DFT results

rev-vdW-DF2 predicts that the neutral indium vacancy (V<sub>In</sub>) (next to 1 In and 3 Te) in a sheet of ordered InTe<sub>0.5</sub>S<sub>0.5</sub> (36-atom cell) (remark: doubtful) has a work function Φ of 5.77 eV.